Computed values

crystal	space group	theory	remark	energy of mixing ΔE_mix (reference states: Ag2B2SSe3 and Ag2B2TeSe3, both in space group P1) [meV atom⁻¹]
triclinic ordered AgBTe0.25S0.25Se1.5	P1, #1	LDA	doubtful: it includes the strain energy of another functional's geometry	-2.531